DFT results

YSc3BN5 (Imm2) / PBEsol / formation enthalpy: -1.3 eV atom⁻¹
ordered WZrSe1.5Te2.5 (P3m1) / rVV10 (remark: doubtful: it includes the strain energy of another functional's geometry) / formation enthalpy: -0.4 eV atom⁻¹
Sc2CoGa2 (Amm2) / MACE-MPA-0 (machine-learned potential) / formation enthalpy: -0.5 eV atom⁻¹
LiAgSnN2 (P-4m2) / LDA (remark: doubtful: it includes the strain energy of another functional's geometry) / formation enthalpy: 0.1 eV atom⁻¹